We ran r2SCAN meta-GGA on the (100) facet of YTaO4 (yttrium tantalate) (Pmn21) (10.6-Å-thick slab) (remark: doubtful: the cells may differ in a second way, such as a distortion that only some of them made, so their differences needn't come from the stated change) and found that its ionization energy is 5.9 eV.